Calculated properties

MnRuPtAl (F-43m, cubic) was studied in PET-OMat-S (machine-learned potential), where its formation energy from the elements equals -0.56 eV per atom.